Simulation summary

Within HSE06 ΔSCF on r²SCAN+rVV10 geometries, a surface O atom (bonded to Si, and to Mo of the adsorbate; 0.4 Å below the adsorbate-free surface's top heavy atom) beside the adsorbed product of the step O-H* + Mo(NtBu)2(NMe2)2 → O-Mo(NtBu)2(NMe2)* + HNMe2 on low-cristobalite SiO₂ (101) facet terminated by single silanols at 4.9/nm² (coverage 0.61 per nm²) (remark: its lab check passed, but had no case like this; the product may have lower forms) is found to have an O 1s BE (vs. E_vac of the adsorbate-free surface, one-point calibration to experiment) of 536.60 eV and an O 1s CLS relative to the substrate component of -1.35 eV.